When the complex formed by a silicon vacancy and an interstitial fluorine atom in 4H-silicon carbide (P63mc) (4H polytype, charge 0, spin 3/2, on the hexagonal site of Si, about Cs symmetry, nucleus: Si with 4 C at 1.84 to 1.89 Å, 1.84 Å from the atom with the most spin, mean of 5 alike) is calculated with PBEsol on HSE06 geometries (remark: a state with opposed spins is lower; not HSE06's ground state; the isotropic part lacks core polarization), the isotropic part of the ²⁹Si hyperfine tensor is 8.76 MHz and the axial spin-dipolar term b of the ²⁹Si A-tensor (A∥ = a_iso + 2b) is 0.08 MHz.
When the complex formed by antimony at a substitutional site and a silicon vacancy in diamond cubic silicon (charge -2, spin 1/2, about D3d symmetry, nucleus: Si with 3 Si at 2.34 to 2.39 Å and 1 Sb at 2.82 Å, with the most spin, mean of 6 alike) is calculated with DD-PBE0 on HSE06 geometries (remark: probably depends on the cell's size; sensitive to the k-mesh; rough, as it's sensitive to the k-mesh; the isotropic part lacks core polarization), the isotropic part of the ²⁹Si hyperfine tensor is -39.2 MHz and the axial spin-dipolar term b of the ²⁹Si A-tensor (A∥ = a_iso + 2b) is -5.92 MHz.